{"compound": "antifluorite potassium sulfide", "method": "r²SCAN+rVV10", "mean on site force constant (K) [N/m]": 34, "mean on site force constant (S) [N/m]": 53}